Simulation summary

initially bare Ge(100), with buckled dimers (p(2×2)), then modified (added F: 6.3 per nm²), recoil ejection of GeF from the surface, kick along the outward normal to the group GeF as a whole, which has 3 Ge-Ge bonds to the surface and whose Ge lies 1.64 Å below the highest atom, 1.28 nm² cell at 0 K, one trajectory after a recoil of 6.209 eV / r2SCAN molecular dynamics / rise of the GeF (at 15.37 fs): 0.54 Å / rise of the GeF (at 31.95 fs): 1.06 Å / rise of the GeF (at 50.79 fs): 1.54 Å / rise of the GeF (at 73.67 fs): 2.05 Å / rise of the GeF (at 96.55 fs): 2.52 Å / rise of the GeF (at 122.71 fs): 3.00 Å
oxygen interstitial close to the amorphous HfO2/amorphous Al2O3 interface, in a-HfO2 5.8 Å from interface 1, nearest neighbours 3 Hf + 1 O when q = +2, 4 Hf when q = -2, EF set at the a-HfO2 valence-band edge, reference O2 molecules / HSE06 (remark: one site in one model; includes a wider rearrangement of the stack; the defect moves or rebonds away from this site; not converged with the cell's size; its depth differs with its charge; not checked against measurements) / formation energy (charge -1): 2.58 eV / formation energy (charge -2): 3.52 eV
SiHCl3* dissociation into SiHCl2* and Cl* on the Si-terminated (112) surface of tetragonal MoSi2 with 5.6 preadsorbed I atoms per nm², in-plane cell area 1.24 nm² / harmonic transition-state theory on r2SCAN+rVV10//rev-vdW-DF2 (remark: the same calculation in rev-vdW-DF2 missed its lab check on clean surfaces' barriers; the surface itself rearranges; the barrier may be too high, as the path starts above the reactants' lowest state; the layer rearranges into a higher form than its reference, and a lower one may exist; the search may have missed a lower arrangement of the layer) / log10 of the forward rate constant in s⁻¹ (200 °C): -10.1 / log10 of the forward rate constant in s⁻¹ (300 °C): -6.3 / log10 of the forward rate constant in s⁻¹ (400 °C): -3.6
oxidative addition reaction IrH(PF3)3 + CH4 → IrH2(CH3)(PF3)3 in the gas phase / transition-state theory with Eckart tunneling on PW6B95-D3(BJ)//ωB97X-D3(BJ) (remark: the same calculation in ωB97M-V missed its lab check on rates; may be far slower at low pressure) / log10 of the rate constant in cm³ molecule⁻¹ s⁻¹ (100 °C, high-pressure limit): -22.6 / log10 of the rate constant in cm³ molecule⁻¹ s⁻¹ (200 °C, high-pressure limit): -20.7 / log10 of the rate constant in cm³ molecule⁻¹ s⁻¹ (300 °C, high-pressure limit): -19.4 / log10 of the rate constant in cm³ molecule⁻¹ s⁻¹ (400 °C, high-pressure limit): -18.4
reactant complex of the gas-phase ligand exchange Hf(N(CH3)2)3Cp + Al(CH3)3 → Hf(N(CH3)2)2(CH3)Cp + Al(N(CH3)2)(CH3)2, singlet state / ωB97X-D3(BJ) / Hf-N distance (bond that the reaction breaks): 2.22 Å / Hf-N Mayer bond order (bond that the reaction breaks): 0.58 / Al-C distance (bond that the reaction breaks): 1.99 Å / Al-C Mayer bond order (bond that the reaction breaks): 1.01 / Hf-C distance (bond that the reaction forms): 3.58 Å / Hf-C Mayer bond order (bond that the reaction forms): 0.11
gas-phase dissociative ionization e⁻ + W(O)Et4 → WEt4 + O⁺ + 2 e⁻ / B2GP-PLYP-D3(BJ)//ωB97X-D3(BJ) (remark: not checked against measurements) / thermochemical threshold energy at 0 K: 20.37 eV
4H-SiC (P63mc, hexagonal), Be-on-C substitution, 4H polytype, charge +3, spin 1/2, on the quasi-cubic site of C, about C1 symmetry, nucleus: Si with 3 C at 1.85 to 1.88 Å, with the most spin / HSE06 (remark: the isotropic part lacks core polarization) / isotropic ²⁹Si hyperfine coupling a: -148 MHz / axial ²⁹Si hyperfine coupling b (A∥ = a + 2b): -27.6 MHz
cubic Si (Fd-3m, cubic), Nb_Si at the 30° Shockley partial, Burgers vector 1/6⟨112⟩, line along ⟨110⟩, glide plane (111), core structure: glide set, with its core atoms paired along the line, one defect per 15.4 Å of line / r²SCAN (remark: this method missed its lab check) / binding energy to the dislocation (positive if they attract, Fermi level 0.14 eV above the valence band): 1.37 eV / binding energy to the dislocation (positive if they attract, Fermi level 0.73 eV above the valence band): 0.94 eV